Calculated properties

When thermal ALD of Co on Co(0001) using CoCl2 followed by AlH3(N(CH3)3) (doses: 10 Pa for 2 s then 100 Pa for 10 s, with 5 s purges) is calculated with a mean-field microkinetic model on optB88-vdW//rev-vdW-DF2 (worse than guessing on published processes) (remark: this model missed its lab check; growth may be false or begin too cold, as the functionals may put it too far downhill; some by-products' volatility is assumed; saturation is unsure, as dense layers rebuild the surface; no growth of Co, with solid C favoured; the co-reactant alone keeps depositing its own metal), the net growth per cycle of cobalt at a deposition temperature of 100 °C is 0.0090 atoms/nm².
When thermal ALD of CoSi2 on Co/Si-terminated CoSi2(110) from Co(EtCp)2, then SiH3N(CH3)2 (doses: 10 Pa for 2 s then 100 Pa for 10 s, with 5 s purges) is calculated with a mean-field microkinetic model on rev-vdW-DF2 (worse than guessing on published processes) (remark: this model missed its lab check; growth from the precursor alone may be false; the model has no sink for the precursor's carbon, so any that stays limits growth; no growth of CoSi2, with solid C favoured; that may be false, as this functional puts deposition too far uphill; not yet steady), the net growth per cycle of cobalt at a deposition temperature of 100 °C is 0.00 atoms/nm² and the net growth per cycle of silicon at a deposition temperature of 100 °C is 0.0089 atoms/nm².